Simulation summary

| Crystal | Functional | Remark | Result |
|---|---|---|---|
| Bi<sub>2</sub>OS<sub>2</sub>(001) (P4/nmm) covered by ZnS(10-10) (P6<sub>3</sub>mc) [4H polytype] | r2SCAN+rVV10 | - | work of interfacial separation 0.563 J/m²; shortest interatomic distance across the interface 2.36 Å; interface dipole barrier 0.418 eV |
| Cmcm CaAg(010) on Pm-3m SrMg(110) | r2SCAN+rVV10 | - | work of interfacial separation 0.961 J/m²; shortest interatomic distance across the interface 3.15 Å; work function of CaAg minus that of SrMg -0.150 eV |
| SrZrO<sub>3</sub>(110) (Pm-3m) covered by BaTiO<sub>3</sub>(11-20) (R3m) | r2SCAN+rVV10 | - | work of interfacial separation 2.74 J/m²; shortest interatomic distance across the interface 2.04 Å; interface dipole barrier -0.117 eV |
| Au(100) (Fm-3m) covered by NbAs(103) (I4<sub>1</sub>md), lattice match 3 | r2SCAN+rVV10 | - | work of interfacial separation 1.97 J/m²; shortest interatomic distance across the interface 2.51 Å; work function of NbAs minus that of Au -0.231 eV |
| Au(111) (Fm-3m) covered by CoAl(111) (Pm-3m) | r2SCAN+rVV10 | - | work of interfacial separation 3.19 J/m²; shortest interatomic distance across the interface 2.50 Å; work function of CoAl minus that of Au -0.738 eV |
| Si<sub>3</sub>Ge(112) (P-4m2) [diamond structure (110)] covered by NbN(100) (Fm-3m) | r2SCAN+rVV10 | this method failed a lab check: work of separation | work of interfacial separation 1.90 J/m² |
| Al<sub>2</sub>O<sub>3</sub>(0001) (R-3c) covered by CaCd<sub>2</sub>Sb<sub>2</sub>(0001) (P-3m1) | r2SCAN+rVV10 | - | work of interfacial separation 1.43 J/m²; shortest interatomic distance across the interface 2.57 Å; interface dipole barrier 0.0117 eV |
| I41/amd Sn(101) on P63/mmc Pt2B(0001) | r2SCAN+rVV10 | - | work of interfacial separation 2.60 J/m²; shortest interatomic distance across the interface 2.75 Å; work function of Sn minus that of Pt<sub>2</sub>B -1.36 eV |
| V(111) (Im-3m) covered by PtSe<sub>2</sub>(0001) (P-3m1) | r2SCAN+rVV10 | - | work of interfacial separation 2.52 J/m²; shortest interatomic distance across the interface 2.38 Å; work function of PtSe<sub>2</sub> minus that of V 1.04 eV |
| Fm-3m Pb(100) on R32 Ga7Te10(01-12) | r2SCAN+rVV10 | this method failed a lab check: work of separation | work of interfacial separation 0.732 J/m² |
| Pnma Sn2S3(101) on I4/mmm Bi2O2Se(103) | r2SCAN+rVV10 | - | work of interfacial separation 0.261 J/m²; shortest interatomic distance across the interface 3.19 Å; interface dipole barrier 0.275 eV |
| Cu<sub>3</sub>TaTe<sub>4</sub>(110) (P-43m) covered by Lu<sub>2</sub>O<sub>3</sub>(110) (Ia-3) | r2SCAN+rVV10 | - | work of interfacial separation 0.779 J/m²; shortest interatomic distance across the interface 1.92 Å; interface dipole barrier -0.951 eV |
| AlAs(110) (F-43m) covered by CsICl<sub>2</sub>(01-12) (R-3m) | r2SCAN+rVV10 | - | work of interfacial separation 0.666 J/m²; shortest interatomic distance across the interface 2.22 Å; interface dipole barrier 0.478 eV |
| Ca<sub>4</sub>Bi<sub>2</sub>O(001) (I4/mmm) covered by AlSb(110) (F-43m) | r2SCAN+rVV10 | - | work of interfacial separation 0.414 J/m²; shortest interatomic distance across the interface 2.97 Å; interface dipole barrier 0.962 eV |
| CdCl<sub>2</sub>(0001) (R-3m) covered by Bi<sub>2</sub>OS<sub>2</sub>(001) (P4/nmm) | r2SCAN+rVV10 | - | work of interfacial separation 0.232 J/m²; shortest interatomic distance across the interface 3.54 Å; interface dipole barrier 0.0889 eV |
| BaS(100) (Fm-3m) covered by Ba<sub>2</sub>HfS<sub>4</sub>(001) (I4/mmm) | r2SCAN+rVV10 | - | work of interfacial separation 0.444 J/m²; shortest interatomic distance across the interface 3.07 Å; interface dipole barrier 0.211 eV |
| R-3m RbErO2(0001) on I-42d CuInSe2(103), fit 2 | r2SCAN+rVV10 | - | work of interfacial separation 0.383 J/m²; shortest interatomic distance across the interface 3.28 Å; interface dipole barrier -3.63 eV |
| P63/mmc Ru2B3(10-12) on I4/mmm Rb2HgO2(110) | r2SCAN+rVV10 | this method failed a lab check: work of separation | work of interfacial separation 1.59 J/m² |
| Ba<sub>2</sub>ZnN<sub>2</sub>(110) (I4/mmm) covered by MgB<sub>7</sub>(011) (Imma) | r2SCAN+rVV10 | - | work of interfacial separation 2.31 J/m²; shortest interatomic distance across the interface 1.51 Å; interface dipole barrier 2.76 eV |
| MgMoO<sub>4</sub>(110) (C2/m) covered by Nd<sub>2</sub>O<sub>2</sub>Se(0001) (P-3m1) | r2SCAN+rVV10 | - | work of interfacial separation 0.968 J/m²; shortest interatomic distance across the interface 2.02 Å; interface dipole barrier -0.399 eV |
| MoTe<sub>2</sub>(001) (P2<sub>1</sub>/m) covered by SiTe<sub>2</sub>(10-10) (P-3m1) | r2SCAN+rVV10 | - | work of interfacial separation 0.172 J/m²; shortest interatomic distance across the interface 3.69 Å; work function of SiTe<sub>2</sub> minus that of MoTe<sub>2</sub> 0.00277 eV |
| HfO<sub>2</sub>(010) (Pbca) covered by Nb(100) (Im-3m) | r2SCAN+rVV10 | this method failed a lab check: work of separation | work of interfacial separation 2.66 J/m² |
| NbSi<sub>2</sub>(10-10) (P6<sub>2</sub>22) covered by Lu(10-11) (P6<sub>3</sub>/mmc), lattice match 4 | r2SCAN+rVV10 | - | work of interfacial separation 3.57 J/m²; shortest interatomic distance across the interface 2.62 Å; work function of Lu minus that of NbSi<sub>2</sub> -0.957 eV |
| P63/mmc Re(10-10) on I-42d CuGaTe2(110) | r2SCAN+rVV10 | this method failed a lab check: work of separation | work of interfacial separation 2.24 J/m² |
| Ni<sub>3</sub>C(11-23) (R-3c) covered by In(110) (I4/mmm), lattice match 4 | r2SCAN+rVV10 | - | work of interfacial separation 2.65 J/m²; shortest interatomic distance across the interface 2.42 Å; work function of In minus that of Ni<sub>3</sub>C -0.990 eV |
| P-3m1 PtSe2(0001) on Pm-3m Sr3SnO(111) | r2SCAN+rVV10 | - | work of interfacial separation 1.40 J/m²; shortest interatomic distance across the interface 3.12 Å; work function of PtSe<sub>2</sub> minus that of Sr<sub>3</sub>SnO 1.97 eV |
| Si(111) (Fd-3m) covered by CaIn<sub>2</sub>P<sub>2</sub>(0001) (P6<sub>3</sub>/mmc) | r2SCAN+rVV10 | - | work of interfacial separation 3.41 J/m²; shortest interatomic distance across the interface 2.58 Å; interface dipole barrier -0.559 eV |
| C(100) (Fd-3m) covered by CoPt(100) (P4/mmm) | r2SCAN+rVV10 | this method failed a lab check: work of separation | work of interfacial separation 3.62 J/m² |
| TaON(100) (P2<sub>1</sub>/c) covered by La<sub>2</sub>O<sub>3</sub>(01-11) (P-3m1) | r2SCAN+rVV10 | - | work of interfacial separation 1.85 J/m²; shortest interatomic distance across the interface 1.86 Å; interface dipole barrier -2.09 eV |
| SnO<sub>2</sub>(100) (P4<sub>2</sub>/mnm) covered by BaMgF<sub>4</sub>(010) (Cmc2<sub>1</sub>) | r2SCAN+rVV10 | - | work of interfacial separation 0.392 J/m²; shortest interatomic distance across the interface 2.26 Å; interface dipole barrier -0.792 eV |
| InSe(0001) (P6<sub>3</sub>/mmc) covered by PdAs<sub>2</sub>(110) (Pa-3) | r2SCAN+rVV10 | this method failed a lab check: work of separation | work of interfacial separation 0.288 J/m² |
| WN(0001) (P-6m2) covered by Ti<sub>2</sub>InN(0001) (P6<sub>3</sub>/mmc) | r2SCAN+rVV10 | - | work of interfacial separation 6.41 J/m²; shortest interatomic distance across the interface 2.55 Å; work function of Ti<sub>2</sub>InN minus that of WN -0.471 eV |